First-principles data

When ZnBa2AsSb in #11 is calculated with SevenNet-0 (machine-learned potential), the shear modulus (Hill average) is 11.16 GPa, the Young's modulus (Hill average) is 29.42 GPa, the Poisson's ratio (Hill average) is 0.318, the longitudinal speed of sound in a polycrystal is 2.923 km/s, the transverse speed of sound in a polycrystal is 1.509 km/s and the elastic Debye temperature is 151.8 K. When La2MgN2 in #139 is calculated with HSE06 hybrid DFT (remark: doubtful: it includes the strain energy of another functional's geometry), the formation energy is -1.0 eV/atom. When the point defect Ca_Y (14-fold site) in Ir3Y5 in #193 (1 in every 20 substituted) is calculated with r2SCAN+rVV10, the substitution energy is 0.7 eV. When the point defect La_Hf in Zr2HfS4Se2 in #156 (1 in every 4 substituted) is calculated with PET-OMat-S+D3(BJ) (machine-learned potential), the substitution energy is 0.9 eV. We ran DFT (PBEsol) on a neutral W vacancy in Ta3W2Mo4 in P-3m1 (36-atom cell) and found that its density of states within about 0.4 eV of the Fermi level is 0.644 states/eV per atom. We ran HSE06 hybrid DFT on the (010) face of Be2MgS3 in #9 (slab thickness = 10.9 Å) and found that its ionization energy is 6.8 eV. We ran BLYP on CuNiCo4 in #156 and found that its density of states within about 0.4 eV of the Fermi level is 0.953 states/eV per atom, its spin polarisation near the Fermi level is -60.29 % and its largest spin moment on one atom is 1.617 μB. When Nb8Pd in Fmmm is calculated with PET-OMAD-S (machine-learned potential), the shear modulus (Hill average) is 43.34 GPa, the Young's modulus (Hill average) is 119.4 GPa, the Poisson's ratio (Hill average) is 0.377, the longitudinal speed of sound in a polycrystal is 4.914 km/s, the transverse speed of sound in a polycrystal is 2.182 km/s and the elastic Debye temperature is 283.9 K. When SnZnSeTe in P63mc is calculated with HSE06 hybrid DFT, the theoretical band gap is 1.0 eV. We ran HSE06 hybrid DFT on Cd2SiGePAs3 in P1 and found that its volume is 24 Å³/atom. When the (010) face of Y6GeTe3Se2 in #12 (slab thickness = 18.6 Å) is calculated with HSE06 hybrid DFT, the theoretical band gap is 0.0 eV. We ran HISS on the (11-20) surface of Ta2RuNiSi2 in R3m (4.1 Å film) (remark: doubtful: it includes the strain energy of another functional's geometry) and found that its surface energy is 2.6 J/m2. When ZnHg2Cd2Se3S2 in #8 is calculated with Stillinger-Weber (force field), the bulk modulus is 61 GPa. We ran DFT-LDA on the (100) face of SnCu8 in #139 (slab thickness = 7.8 Å) (remark: doubtful) and found that its density of states within about 0.2 eV of the Fermi level is 0.325 states/eV per atom. When a neutral Al vacancy (next to 10 Al and 1 Ni) in RuNiAl12 in Amm2 (42-atom cell) is calculated with HSE06 hybrid DFT, the density of states within about 0.4 eV of the Fermi level is 0.304 states/eV per atom. When AgZrHf in #107 is calculated with rev-vdW-DF2, the density of states within about 0.2 eV of the Fermi level is 0.531 states/eV per atom and the mean Fermi velocity is 4.297 10⁵ m/s. We ran mBEEF on Ti3RhCo8 in P2/m (remark: doubtful: it includes the strain energy of another functional's geometry) and found that its formation energy is -0.3 eV/atom. We ran DFT (PBEsol) on the point defect O_i (q = 0) in CuCoLa2O6 in #148 (periodic cell with 40 atoms) and found that its density of states within about 0.4 eV of the Fermi level is 0.532 states/eV per atom, its spin polarisation near the Fermi level is -63.95 %, its net spin moment of the cell is 7.618 μB and its largest spin moment on one atom is 0.926 μB. We ran r2SCAN meta-GGA on the point defect V_Y (q = 0) in SnGaY2Ge in #11 (30-atom supercell, elemental reference states) (remark: doubtful: it includes the strain energy of another functional's geometry) and found that its formation energy is 3.7 eV. When the point defect N_O (site 3 of 3) in Nb4Ba3KO12 in #123 (1 in every 24 substituted) is calculated with SevenNet-0 (machine-learned potential), the substitution energy is 2.8 eV. When the point defect Ga_Y (q = 0) in Al3Ga3Y2 in #47 (32-atom supercell, elemental reference states) is calculated with HSE06 hybrid DFT (remark: doubtful: it includes the strain energy of another functional's geometry), the formation energy is 3.1 eV. When the (111) surface of PtGe2 in Fm-3m (10.4 Å film) is calculated with optB88-vdW, the work function is 4.5 eV. We ran mTASK on a freestanding sheet of HgB2C8N8 in #164 (1L) and found that its electron affinity is 4.2 eV. We ran r2SCAN meta-GGA on the (110) surface of WCo5Al4 in P4/mmm (3.9 Å film) and found that its mean distance to the nearest neighbour is 2.454 Å, its distance between the film's outermost nuclei is 2.385 Å and its shortest distance between two atoms is 2.396 Å. We ran DFT-LDA on the (010) face of Co2Ge3 in #15 (slab thickness = 9.9 Å) and found that its work function is 4.6 eV. When the point defect Li_i (q = 0) in ZnK2O2 in #72 (30-atom supercell, elemental reference states) is calculated with AM05, the formation energy is 1.4 eV. We ran HSE06 hybrid DFT on As substituting for Au in TiAu4 in C2/m (1 in 24) and found that its substitution energy is 1.0 eV. When a neutral O vacancy in NbOBrI2 in C2 (30-atom cell) is calculated with PBE0 (remark: doubtful: differences from other cells or methods may come from unequal k-meshes, smearings or other settings), the largest spin moment on one atom is 0.414 μB. We ran DFT (PBEsol) on the (101) face of Ga2PdSc3 in #123 (slab thickness = 12.6 Å) and found that its work function is 3.5 eV. We ran HSE06 hybrid DFT on the (111) face of Pt3Mg in #221 (slab thickness = 4.5 Å) (remark: doubtful: it includes the strain energy of another functional's geometry) and found that its surface energy is 1.7 J/m2. When the (11-20) face of ZnAg2Sr in #166 (slab thickness = 9.1 Å) is calculated with DFT (PBEsol), the density of states within about 0.2 eV of the Fermi level is 0.387 states/eV per atom. When the point defect Pb_Na in NaRbS in #129 (1 in every 8 substituted) is calculated with LAK, the theoretical widest gap near the Fermi level is 2.082 eV and the theoretical gap between filled and empty levels is 0.000 eV.